Calculated properties

WC gives RhCoAl2 (space group P4/mmm, No. 123) a magnetic moment per atom of 0.06 μB per atom.
PBE gives Mn2FeCoPd2Ni10 (space group I4/mmm, No. 139) a magnetic moment per atom of 1.16 μB per atom.
BLYP predicts that the (111) surface of VPt3 (space group Pm-3m) (4.5 Å film) has a magnetic moment per atom of 0.13 μB per atom.
PBEsol gives the (10-10) face of MnNbAs2 (space group P-3m1, No. 164) (slab thickness = 12.4 Å) a magnetic moment per atom of 0.83 μB per atom.
PBE gives the (111) face of L12 PdNi3 (slab thickness = 4.2 Å) a magnetic moment per atom of 0.61 μB per atom.
PBE predicts that the (11-20) face of RhCo (space group R-3m, No. 166) (slab thickness = 6.5 Å) has a magnetic moment per atom of 1.30 μB per atom.
PBE predicts that WVO4 (space group Cmmm, No. 65) has a magnetic moment per atom of 0.36 μB per atom.
PBEsol predicts that the (001) face of Co2Cu (space group C2/m, No. 12) (slab thickness = 11.3 Å) has a magnetic moment per atom of 1.13 μB per atom.